Computed values

crystal  symmetry  system  method  remark  result
reaction of the F⁻ anion with SnF3–OSn(OH)3 (model compound for SnO2) that cleaves the Sn–O linkage in water  -  3 additional explicit water molecules, 1 M etchant, pathway in which the metal first binds the incoming group  ωB97M-V/C-PCM//B3LYP-D4  this method missed its lab check; includes the metal's uptake of water; the metal may hold too few waters; forms with a further bridge, which can be much lower, were left out  Gibbs free energy of the reactant complex relative to the separated reactants at 25 °C -194.5 kJ/mol; Gibbs free energy of the first transition state (Sn-F bond formation and H transfer) relative to the separated reactants at 25 °C -145.3 kJ/mol; free energy at 25 °C of the intermediate with the bond unbroken and a new non-aqua ligand on the metal centre, relative to the isolated reactants -234.5 kJ/mol; G(product complex) − G(separated reactants) at 25 °C -193.2 kJ/mol
zircon (ZrSiO4)  -  pair made of a N atom occupying an O lattice site and a N atom occupying an O lattice site, charge -1, spin 1/2, about C1 symmetry, nucleus: N with 1 Si at 1.66 Å and 2 Zr at 2.04 to 2.19 Å, part of the defect, 2.76 Å from the atom with the most spin  PBEsol on HSE06 geometries  this charge is never the stable one  isotropic hyperfine parameter A_iso of ¹⁴N 9.69 MHz; ¹⁴N anisotropic hyperfine constant b (A∥ = a + 2b) 9.85 MHz; e²Qq/h (¹⁴N) 1.66 MHz; spin density integrated over the atom's Voronoi cell 0.208 electrons
hydroxylated α-cristobalite SiO2(101) (single silanols, 4.9 OH/nm²)  -  band of the Si-O stretch of OH bonded to Si (mixed with the motion of the slab's own bonds; bend of OH bonded to Si; 2 modes per cell) at the reacting site before the step O-SiMe3* + GaMe3 → O-GaMe2* + SiMe4 (earlier: SiMe3(NMe2) binds at O-H and loses NMe2 as HNMe2), A_cell = 1.6 nm²  rev-vdW-DF2  -  average length of the bonds undergoing the stretching vibration 1.638 Å
(100) LiF surface  -  top Li atom (originally bonded to 5 F) carrying 1 CF3COO (the surface has 1 F fewer), A = 1.18 nm² per surface cell  r2SCAN+rVV10  -  Li Bader charge 0.91 e; Q_Bader(ligands, total) -0.94 e; outward movement of the Li atom 0.09 Å; shortest bond distance from the Li atom to the surface 1.90 Å; CN of Li to the surface (remaining bonds, excluding ligands) 4
a-GaZnO (Ga:Zn = 5:1)  -  H atom (of a hydroxyl; nearest O at 0.990 and 2.52 Å; its O has Ga at 1.88 Å (which has 5 O), Ga at 2.09 Å (5 O)) at interstitial H (charge -1; as a hydroxyl; nearest metals Zn at 2.3 Å, Ga at 2.3 Å, Ga at 2.4 Å, Ga at 2.7 Å and Ga at 3.0 Å)  HSE06 on r2SCAN geometries  such values missed their lab check, which had only other elements; a learned potential made the glass; metals trap two of the electrons; includes a lasting rearrangement of the glass  ²H quadrupolar coupling constant (C_Q) 0.228 MHz; η_Q 0.07
bare Ru(0001)  -  band of the symmetric N-C stretch of CH3 bonded to N (one mode per cell) at the reacting site before the step NMe2* + H* → HNMe2 (earlier: HNMe2 dissociates at a bond to H), 1.0 nm² cell  r2SCAN+rVV10  not checked against measurements  per-cell infrared absorption intensity for light polarized normal to the surface 5.9 km/mol
HfAl  Cmcm  N at a vacancy of Al near Al on Hf's site  DFT (r2SCAN)  another form has nearly the same energy  relaxation volume V_rel calculated with a supercell of 192 lattice sites -7.0 Å3; shortest defect–Al distance 2.08 Å
extra Sr atom in methyl-doped organosilicate glass (SiCOH) at one CH3 to three Si  -  total cell charge 0, mean over cells of the lowest-energy site  HSE06 on r2SCAN geometries  not checked against measurements; the glass is a bond-switching model  solution energy relative to an isolated Sr atom -1.65 eV
VC  Fm-3m  O at an interstitial site, lowest-energy site, O kicks out C and occupies its site, O coordinated by 6 V and 1 C, host C displaced off-lattice, O referenced to gas-phase O2  r2SCAN+rVV10 on rescaled r2SCAN geometries  not checked against measurements; run without spin, though r2SCAN would give the crystal moments  energy of solution ΔE_sol (ZPE not included) 0.18 eV; heat of solution with the ZPE correction calculated in r2SCAN 0.20 eV
c-Si  -  pair made of a substitutional Pt dopant and a substitutional Te dopant, lowest formation energy configuration for each q  hybrid DFT (HSE06)  -  lowest eigenvalue of the elastic dipole tensor in charge state +2, with the Fermi level at the VBM (positive for lattice expansion) 1.2 eV; intermediate principal value of the force dipole tensor (elastic dipole, positive for dilation of the crystal) in the +2 charge state, E_F at the valence band top 1.2 eV; largest elastic dipole eigenvalue at charge +2, Fermi energy at the valence-band maximum (positive if the lattice expands) 18.0 eV
Mo at the Σ9 (114)[1-10] symmetric tilt grain boundary in fcc Rh  -  substituting for Rh 3.4 Å from the boundary plane, one solute atom per 1.23 nm²  DFT (r2SCAN)  this method missed its lab check  energy of the segregated solute minus that of the solute on a substitutional site in bulk Rh -0.10 eV
clean C54-TiSi2(001) slab  -  O atom (bonded to S, and to Ti of the surface) of intact adsorbed SO2, θ = 0.64 nm⁻²  r2SCAN+rVV10  the thin slab distorts; the surface is metastable, as it has a lower form; at best metastable, as a reacted form is lower  bond distance R(O–S) 1.55 Å; bond length between adsorbate O and surface Ti 2.03 Å; z coordinate relative to the highest non-hydrogen atom of the slab without adsorbate 2.0 Å
hydroxylated m-HfO2(001) slab with 7.6 bridge-bonded OH per nm² of surface  -  intact adsorbed pyridine, θ = 0.95 nm⁻²  r2SCAN on r2SCAN+rVV10 geometries  -  adsorbate-induced vacuum level shift relative to the adsorbate-free surface -1.20 eV
AlCl3* dissociation into AlCl2* and Cl* on Al-terminated RuAl(100) with 13.0 preadsorbed F atoms per nm²  -  lateral cell area: 1.07 nm²  harmonic transition-state theory on optB88-vdW//rev-vdW-DF2  the same calculation in rev-vdW-DF2 missed its lab check on clean surfaces' barriers; the barrier may be too high, as the path starts above the reactants' lowest state; the saddle has no imaginary mode on a rigid slab; the surface itself rearranges; the layer rearranges into a higher form than its reference, and a lower one may exist; any barrier to entering the layer is left out; may be too fast, as any rise to the separated fragments isn't counted  log10 of the probability of reaction per impinging gas molecule at 300 °C, provided the layer does not block it 0.0
tungsten (100) surface, bare before adsorption, with 5.0 × 10¹⁴ F atoms/cm² adsorbed  -  A = 0.80 nm² per surface cell  r2SCAN+rVV10  from a provisional projection; r2SCAN+rVV10's magnetism here may be an artefact  mean ICOHP per F–W bond, added F with 1 W neighbours -6.18 eV; ICOBI-derived mean bond order of F–W bonds formed by added F having 1 W in the first coordination shell 0.69
sixfold-coordinated site on the α-AlF3 (01-12) surface  -  reaction AlI2* + F* + HI(g) → AlI3* + HF(g) at a top Al atom (originally bonded to 6 F), A = 1.92 nm² per surface cell  ωB97M-V//r2SCAN+rVV10  not checked against measurements; a state may be metastable  reaction energy of the ligand uptake step 2.18 eV